r2SCAN+D3(BJ)-ATM predicts that InGa2AlSb4 [Amm2] has a formation energy of -0.20 eV per atom.
DFT (r2SCAN) gives cubic TlTaF6 [Fm-3m, no. 225] a formation energy of -3.18 eV per atom.
DFT (PBEsol) predicts that half-Heusler sodium zinc antimonide [F-43m, no. 216] has a formation energy of -0.24 eV per atom.
hybrid DFT (HSE06) predicts that hexagonal Au3Ag3Sn2 [P-6m2, no. 187] has a formation energy of -0.04 eV per atom.
rVV10 predicts that cubic Laves phase LaRh2 has a formation energy of -0.69 eV per atom.
MACE-MPA-0+D3(BJ) (machine-learned potential) gives monoclinic indium germanate (In2Ge2O7) [P2_1/c, no. 14] a formation energy of -1.84 eV per atom.
DFT (LDA) predicts that trigonal Ti6O [P-31m, no. 162] (remark: doubtful: it includes the strain energy of another functional's geometry) has a formation energy of -0.95 eV per atom.
hybrid DFT (HSE06) gives tetragonal Ir5LiAl4 [P4/mmm, no. 123] (remark: doubtful: it includes the strain energy of another functional's geometry) a formation energy of -0.99 eV per atom.
DFT (LDA) predicts that orthorhombic In2SeBr2Cl2 [Fmmm, no. 69] has a formation energy of -0.64 eV per atom.
r2SCAN+rVV10 gives tetragonal NiAu4Ag [P4/mmm, no. 123] a formation energy of 0.01 eV per atom.
SevenNet-l3i5 (machine-learned potential) gives trigonal Bi4S3OCl4 [P3m1, no. 156] (remark: doubtful: it includes the strain energy of another functional's geometry) a formation energy of -0.73 eV per atom.
DFT (PBEsol) gives cubic VIr [Pm-3m, no. 221] a formation energy of -0.20 eV per atom.
DFT (PBEsol) gives trigonal Ru2Al3 [P-3m1, no. 164] a formation energy of -0.42 eV per atom.
MACE-MPA-0+D3(BJ) (machine-learned potential) gives BaSrS2O8 [R-3] a formation energy of -2.49 eV per atom.
DFT (LDA) gives hexagonal LaNiZn4 [P-6m2, no. 187] a formation energy of -0.34 eV per atom.
PET-MAD-S 1.6 (machine-learned potential) predicts that trigonal In5AlAs3Sb3 [P3m1, no. 156] has a formation energy of -0.30 eV per atom.
rSCAN gives tetragonal TaNbAgNi [P4mm, no. 99] a formation energy of 0.10 eV per atom.
DFT (r2SCAN) gives cubic KTl3Br4 [Pm-3m, no. 221] a formation energy of -1.32 eV per atom.
r2SCAN-L gives orthorhombic SnHg2Cd2S5 [Imm2, no. 44] a formation energy of -0.39 eV per atom.
DFT (PBEsol) gives tetragonal NiAuAgIn [I-4m2, no. 119] a formation energy of -0.05 eV per atom.
PBEsol+D3 gives Zn2Cd3S2Te3 [Imm2] a formation energy of -0.43 eV per atom.
hybrid DFT (HSE06) predicts that Mg5Se2Te3 [I-4m2] has a formation energy of -1.18 eV per atom.
DFT (LDA) predicts that Y3PdZn2 [P4/mmm] (remark: doubtful: it includes the strain energy of another functional's geometry) has a formation energy of -0.52 eV per atom.
hybrid DFT (HSE06) predicts that tetragonal MgHg2ZnTe4 [I-42m, no. 121] has a formation energy of -0.55 eV per atom.